DFT results

hybrid DFT (HSE06) predicts that Bi substituting for Se in wurtzite ZnSe (P63mc) (under +0.75% of biaxial strain in the (0001) plane, 1 in 18) (remark: doubtful) has a calculated largest E_g near the Fermi energy of 1.071 eV, a total magnetic moment per cell of 1 μB and a largest local magnetic moment (spin contribution) of 0.294 μB. Measurements on undoped ZnSe (wurtzite, P63mc) find a band gap of 2.83 eV (300 K, direct). DFT (PBE) gives a neutral vacancy on the N sublattice (V_{N}) (next to 2 Hf, 2 Nb and 2 Zr) in NbZr₃Hf₂N₆ (P2/m, no. 10) (24-atom cell, from the pure elements) (remark: doubtful: it includes the strain energy of another functional's geometry) an E_form of 2.88 eV. DFT (LDA) predicts that Ga₃Al₅In₂Sb₁₀ (Pm, no. 6) has an atomic volume of 29.2 Å³/atom. PBE+D3 predicts that the (11-20) surface of GaAlBi2 (P3m1) (11.2 Å film) has an ionization energy of 4.35 eV. DFT (PBEsol) gives Cd substituting for Ca (Cd_{Ca}) in NiCaH₃ (R3̄m, no. 166) (1 in 7) a unit-cell edge length a of 4.892 Å, a unit-cell edge length c of 6.017 Å, a mean distance between the dopant and its 12 nearest neighbours of 2.542 Å and a per-atom volume change ΔV/V_0 of -1.365 %. DFT (PBEsol) gives ZnCd₂MgO₄ (Amm2, no. 38) a formation energy per atom of -1.52 eV atom⁻¹. WC gives a (0001)-cut slab of vanadium disilicide (VSi₂) (about 10 Å thick) a density of states N(E) averaged over approximately E_F ± 0.2 eV of 0.691 states/eV per atom, an electron spin polarization in an energy window around E_F of -7.83 % and a largest local magnetic moment (spin contribution) of 0.845 μB. DFT (PBE) predicts that N substituting for C (N_{C}) in InZr₂C MAX phase (1 in 8) (remark: doubtful: it includes the strain energy of another functional's geometry) has a substitution energy of -1.70 eV.